formula, space group, method, remark, energy of adsorption of H minus that of OH using the Hammer–Hansen–Nørskov revised PBE (RPBE) functional [eV]
Zr2Ga3, Fdd2, RPBE, +1.17 eV and +1.16 eV on other faces, 0.93